crystal & theory & log10(k$_{1}$/s⁻¹), forward step, T = 200 °C & log10(k$_{1}$/s⁻¹), forward step, T = 300 °C & log10(k$_{1}$/s⁻¹), forward step, T = 400 °C & log10 of the reverse reaction rate per site in s⁻¹ at unit coverages and 300 °C & log₁₀ of the surface reaction probability per collision from the gas phase at 300 °C \\
\hline
elementary step BHBr$_{2}$* + * → BHBr* + Br* on Mo(321) & harmonic transition-state theory on RPBE//rev-vdW-DF2 & 12.3 & 12.4 & 12.4 & 2.6 & 0.0 \\